AmCl3 (P63/m); OFR2 (remark: doubtful); density of states N(E) averaged over approximately E_F ± 0.2 eV: 1.542 states/eV per atom; spin polarisation of the electronic states near the Fermi level: 100 %
CoGa2Al6 intermetallic (Immm, No. 71), (001) face, 18.7 Å thin film; DFT-PBEsol; density of states N(E) averaged over approximately E_F ± 0.2 eV: 0.373 states/eV per atom
BaAg2Al2 intermetallic (P4/nmm, No. 129), (100) face, 9.2 Å thin film; HSEsol; density of states N(E) averaged over approximately E_F ± 0.2 eV: 0.522 states/eV per atom
MgSnP, (100) film, about 9 Å thick (on the ordered crystal's own axes), with In for the outermost Mg; rVV10 (remark: doubtful); density of states N(E) averaged over approximately E_F ± 0.2 eV: 0.572 states/eV per atom
NiAl12 intermetallic (Im-3, No. 204), (001) face, 3.7 Å thin film; DFT-HSE06; density of states N(E) averaged over approximately E_F ± 0.2 eV: 0.284 states/eV per atom
Co2Zn2Ga intermetallic (P4/mbm, No. 127), (100) face, 5.9 Å thin film; DFT-HSE06; density of states N(E) averaged over approximately E_F ± 0.2 eV: 0.331 states/eV per atom; spin polarisation of the electronic states near the Fermi level: 16.13 %; maximum spin magnetic moment on a single atom: 1.903 μB
FeIr2Pd intermetallic (R-3m, No. 166), (11-20) face, 5.4 Å thin film; DFT-HSE06; density of states N(E) averaged over approximately E_F ± 0.2 eV: 0.552 states/eV per atom; spin polarisation of the electronic states near the Fermi level: -23.83 %; maximum spin magnetic moment on a single atom: 3.498 μB
SrLaAgIn intermetallic, (110)-oriented slab, roughly 8 Å in thickness, outermost In sites occupied by Ga; DFT-r2SCAN; density of states N(E) averaged over approximately E_F ± 0.2 eV: 0.748 states/eV per atom
CaAg2Zn2 intermetallic (I4/mmm, No. 139), (100) face, 8.3 Å thin film; DFT-HSE06 (remark: doubtful); density of states N(E) averaged over approximately E_F ± 0.2 eV: 0.404 states/eV per atom
RuIr5 intermetallic (P4/mmm, No. 123), (110) face, 7.6 Å thin film; DFT (LDA); density of states N(E) averaged over approximately E_F ± 0.2 eV: 1.325 states/eV per atom
V2O3 (vanadium oxide) (C2/m, No. 12); TASK; density of states N(E) averaged over approximately E_F ± 0.2 eV: 0.561 states/eV per atom
Sc3IrGa5 intermetallic (P-62m, No. 189); r2SCAN+SOC (remark: doubtful); density of states N(E) averaged over approximately E_F ± 0.2 eV: 0.311 states/eV per atom
TiRhSi (titanium rhodium silicide) (Pnma, No. 62), (100) face, 12.4 Å thin film; SCAN+rVV10; density of states N(E) averaged over approximately E_F ± 0.2 eV: 0.664 states/eV per atom
Fe2Co3Ni2 intermetallic, (100)-oriented slab, about 8 Å thick, orientation given in the ordered crystal's axes, with copper in place of the outermost iron; DFT-HSE06; density of states N(E) averaged over approximately E_F ± 0.2 eV: 0.359 states/eV per atom; spin polarisation of the electronic states near the Fermi level: -30.85 %; maximum spin magnetic moment on a single atom: 3.167 μB
AuAsTe4 (C2/m, No. 12); MGGAC; density of states N(E) averaged over approximately E_F ± 0.2 eV: 0.479 states/eV per atom
Ti2Rh intermetallic (I4/mmm, No. 139), (110) face, 4.3 Å thin film; HISS; density of states N(E) averaged over approximately E_F ± 0.2 eV: 0.871 states/eV per atom
(010) La6GeSe5 surface (C2/m, No. 12), 12.8 Å thin film; HISS; density of states N(E) averaged over approximately E_F ± 0.2 eV: 0.463 states/eV per atom
(110) La2AsSe surface (P4/mmm, No. 123), 6.1 Å thin film; DFT-PBEsol; density of states N(E) averaged over approximately E_F ± 0.2 eV: 0.511 states/eV per atom
SrAg5Se4 (strontium silver selenide) (Immm, No. 71), (100) face, 4.2 Å thin film; DFT-HSE06; density of states N(E) averaged over approximately E_F ± 0.2 eV: 0.395 states/eV per atom
(001) CrB-type YSi surface (Cmcm, No. 63), 17.1 Å thin film; r2SCAN+D3(BJ)-ATM; density of states N(E) averaged over approximately E_F ± 0.2 eV: 0.523 states/eV per atom
MoPtNi2 intermetallic (I-4m2, No. 119), (100) face, 7.3 Å thin film; r2SCAN+rVV10 (remark: doubtful: the average over energy may be far from the value at the Fermi level itself, and can even change the other way); density of states N(E) averaged over approximately E_F ± 0.2 eV: 0.921 states/eV per atom
WAs2 (tungsten arsenide) (Cmc21, No. 36); DFT-HSE06; density of states N(E) averaged over approximately E_F ± 0.2 eV: 0.122 states/eV per atom
(111) L1₂-ordered AgPd3 surface, 11.3 Å thin film; DFT-PBEsol (remark: doubtful); density of states N(E) averaged over approximately E_F ± 0.2 eV: 1.151 states/eV per atom
Mg4Sc5Ni intermetallic (P4/mmm, No. 123), (101) face, 12.6 Å thin film; DFT-r2SCAN; density of states N(E) averaged over approximately E_F ± 0.2 eV: 0.853 states/eV per atom; maximum spin magnetic moment on a single atom: 0.636 μB